Task: estimate the DFT (r2SCAN) result for TiPdCuSn (No. 216).
Answer: interband contribution to ε_2 at 3 eV 22 and interband contribution to ε_2 at 5 eV 11

Task: estimate the DFT (r2SCAN) result for YTi2Ni9 (No. 123).
Answer: density of states at the Fermi level 0.40 per eV per atom

Q: What does DFT (r2SCAN) give for MgZr9In2 (No. 123)?
A: The principal component of the electric field gradient at the magnesium site is -0.04 ×10²¹ V/m², the principal component of the electric field gradient at the indium site is 0.42 ×10²¹ V/m², the quadrupole asymmetry parameter for indium is 0.00, the In quadrupolar coupling constant C_Q (absolute value) is 7.82 MHz and the highest ν_NQR(In) is 1.30 MHz.

Q: What does DFT (r2SCAN) give for Ba2NF (Fd-3m)?
A: The volume per atom is 22.9 A^3/atom.